formula; symmetry; theory; ΔEf [eV atom⁻¹]
monoclinic Al₂In₂N₃As; C2, No. 5; PET-OMAD-S (machine-learned potential); -0.5
tetragonal In₂Ni₄Au₂BC; I4/mmm, No. 139; r2SCAN+rVV10; 0.2